Calculated properties

| crystal | symmetry | method | ⟨d⟩ from the Zr site to its 7 NNs [Å] |
|---|---|---|---|
| HfZr₃Si₄ | Pm, #6 | PBEsol | 2.761 |
| Zr₃MoSi₄ | Pm, #6 | PBE | 2.758 |
| Zr4PtSi3 | Pm | PBE | 2.835 |